Simulation summary

Within DFT-r2SCAN, Sr2EuReO6 (C2/m) is found to have a magnetic moment of 0.80 μB per atom.
CaSc2Pt3 (P4/mmm) was studied in DFT-r2SCAN, where its states at Fermi level with spin-orbit coupling equals 0.51 per eV per atom and its cohesive energy with spin-orbit coupling equals 5.44 eV/atom.
NbZnAl (Imma) was studied in DFT-r2SCAN, where its formation energy equals -0.40 eV per atom.
Within DFT-r2SCAN, KCo2In9 (P6/mmm) is found to have a log moment slope with log volume of 9.48 and a hydrostatic bulk modulus of 52.3 GPa.
Within DFT-r2SCAN, La2MnRh3Sb4 (P-4m2) is found to have a states at Fermi level with spin-orbit coupling of 0.44 per eV per atom.
Ra3Sc2O5F2 (I4/mmm) was studied in DFT-r2SCAN, where its energy above hull equals 0.0 meV/atom, its cohesive energy equals 5.93 eV/atom, its density equals 7.33 g/cm³ and its formation energy with spin-orbit coupling equals -3.562 eV/atom.
Within r2SCAN+rVV10, C12H8N6O2S2 (P-1) is found to have an electrons per atom (filled shells, N 2p) of 3.3, a band centre from the valence band top (filled shells, N 2p) of -5.35 eV, an electrons per atom (filled shells, S 3p) of 3.1 and a band centre from the valence band top (filled shells, S 3p) of -5.05 eV.
Within DFT-r2SCAN, AgGa5Sn (P4/mmm) is found to have an interband ε2 (0.5 eV) of 96, an interband ε2 (0.75 eV) of 85, an interband ε2 (1 eV) of 76, an interband ε2 (1.25 eV) of 63, an interband ε2 (1.5 eV) of 39 and an interband ε2 (2 eV) of 21.
Within DFT-r2SCAN, YScPt2 (P4/mmm) is found to have a reflectance (450 nm) of 31 %, a reflectance (550 nm) of 49 %, a reflectance (633 nm) of 59 % and a reflectance (650 nm) of 61 %.
Within r2SCAN with spin–orbit coupling, Cs3Hg2MnCl9 (R-3m) is found to have a magnetic anisotropy constant of 0.026 MJ/m³ and a magnetic anisotropy energy of 0.070 meV per magnetic atom.
Pb3CrO6 (Cmc21) was studied in r2SCAN+rVV10, where its nearest neighbours (Cr–O) equals 1.62 Å and its nearest neighbours (Pb–O) equals 2.27 Å.
Within r2SCAN shifted to the HSE06 gap, RbPuNbO6 (C2) is found to have a refractive index at long wavelengths of 1.84, an electronic permittivity of 3.38, a refractive index at 589 nm of 1.88, a birefringence at long wavelengths of 0.222, a birefringence at 589 nm of 0.237 and a Abbe number of 25.
Ba4Eu4Zn3PtO15 (P63mc) was studied in DFT-HSE06, where its calculated band gap equals 1.98 eV.
CaMn2O4 (P-1) was studied in DFT-r2SCAN, where its mean spins with what they induce (Mn) equals 3.93 μB.
SmNi9In2 (P4/mbm) was studied in DFT-r2SCAN, where its shear modulus equals 68.7 GPa, its Young's modulus equals 179 GPa, its Poisson ratio equals 0.31, its density equals 9.30 g/cm³, its hydrostatic bulk modulus equals 154 GPa and its universal anisotropy index equals 0.12.
Within DFT-r2SCAN, Sc4Ir7Ga6 (Im-3m) (remark: metallic, and in good metals electrons carry most of the heat) is found to have a bulk over shear modulus of 2.32, a longitudinal sound speed of 4.87 km/s, a transverse sound speed of 2.55 km/s, a mean sound speed of 2.85 km/s, a Debye temperature of 337 K and a minimum lattice thermal conductivity of 0.88 W/(m K).